| compound | space group | case | functional | calculated E_gap [eV] | measured |
|---|---|---|---|---|---|
| Cs2TaCl6 | P-3m1 | - | MS-PBEl | 0.0 | - |
| Ta15Co | #65 | - | DFT-r2SCAN | 0.0 | - |
| Cr3Si-type V3Ni | - | (001)-plane biaxial strain: +1.2% | mBEEF | 0.0 | unstrained V3Ni (A15, Pm-3n): band gap = 0 eV (a metal, no gap) |
| C6H4ClNO | #4 | 1 GPa | M06-HF | 9.1 | - |
| Ag4Cd2SiGeS8 | Pm | +2% biaxial strain in the (001) plane | DFT-HSE06 | 2.0 | - |
| Pb4SSe2Te | #121 | - | DFT-HSE06 | 1.0 | - |
| Sn3Si2GeN8 | #8 | 10 GPa | vdW-DF-cx | 1.3 | - |
| barium acetylide | #12 | - | HSE06@PBE | 3.1 | - |